Calculated properties

At the r2SCAN level, Pt2Si on ZnO(10-10) shows an interfacial energy σ of 0.98 J m-2.